1. NiCaSi2 [Cmcm]: PBEsol K0 103 GPa
2. Cu3Ni2Pt [Cm]: MACE-MPA-0 (machine-learned potential) K0 165 GPa
3. Pd2RbCs3H8 [P-4]: r2SCAN K0 13 GPa
4. Bi3Sr2 [Immm]: r2SCAN K0 38 GPa
5. Sn2YCa [P4/mmm]: PET-MAD-S 1.6 (machine-learned potential) K0 48 GPa
6. MnBaN3 [Cmcm]: MACE-MPA-0 (machine-learned potential) (remark: doubtful: the cell is unstable against strain in DFT) K0 73 GPa
7. Mg8Pt2Ni [C2/m]: MACE-MPA-0 (machine-learned potential) K0 56 GPa
8. CoRuCaAs2 [I-4m2]: PBEsol K0 68 GPa
9. Zn10PdNi [Imm2]: r2SCAN K0 118 GPa
10. In4Ti2Dy [I4/mmm]: PET-OMat-S (machine-learned potential) K0 74 GPa
11. Ga4IrCa [Pmma]: PET-MAD-S 1.6 (machine-learned potential) K0 79 GPa
12. W2CoPt5 [Amm2]: MACE-MPA-0 (machine-learned potential) K0 290 GPa
13. Sn4Pb4Se2TeS5 [Immm]: PET-OMAD-S (machine-learned potential) K0 52 GPa
14. Zr2PtGeSi [C2/m]: PET-OMat-S (machine-learned potential) K0 151 GPa
15. ordered Hf1.5Zr0.5Co [Pmc21]: PET-OMat-S (machine-learned potential) K0 127 GPa
16. AlW4Ta5 [P4/mmm]: PBEsol K0 238 GPa